optB88-vdW//r²SCAN+rVV10 run on bare TiN(100), tricarbonyl(trimethylenemethane)ruthenium adsorbed on a full inhibitor layer of benzoic acid (bound by PhCOOH → C7H5O2* + ½ H2; 5.6 per nm²), 1.78 nm² cell (remark: not checked against measurements) finished: energy of molecular adsorption, with negative values meaning bound = -0.53 eV
rev-vdW-DF2//r²SCAN+rVV10 run on clean (0001) facet of Ru, tris(acetylacetonato)rhodium adsorbed, in-plane cell area 1.57 nm² (remark: this method missed its lab check on desorption; crowded by its periodic images; the adsorbed molecule has a nearly broken bond) finished: energy of molecular adsorption, with negative values meaning bound = -3.51 eV